CdZnPb2Bi4 (I-4, #82)
functional: GGA-PBEsol
lowest zone-centre optic mode frequency (negative when imaginary): 13.29 cm-1

Nb2VW (Fm-3m)
functional: GGA-PBEsol
remark: without LO-TO splitting
maximum zone-center phonon frequency (no LO-TO splitting): 252 cm-1

ZnCu2GeTeSe3 (Cm, #8)
functional: GGA-PBEsol
remark: without LO-TO splitting
maximum zone-center phonon frequency (no LO-TO splitting): 250 cm-1

Al5P2As2Sb (Imm2, #44)
functional: r²SCAN
lowest zone-centre optic mode frequency (negative when imaginary): 65.79 cm-1
lattice thermal conductivity at 300 K, averaged over x, y and z: 33.32 W/mK
average lattice thermal conductivity of the isotopically pure crystal at 300 K: 33.63 W/mK